Calculated properties

- CaLaZn4 (Imm2): HSE06 enthalpy of formation -0.33 eV atom⁻¹
- delafossite CuGaO2: r2SCAN lowest optical-branch frequency at the BZ center (negative for an imaginary mode) 132.9 cm-1
- CuPN2 (I-42d), -3.6% uniaxial strain along [001]: PET-OMat-S+D3(BJ) (machine-learned potential) cell volume per atom 9.4 Å³/atom
- NiCu2In4 (R-3m): r²SCAN+rVV10 enthalpy of formation -0.02 eV atom⁻¹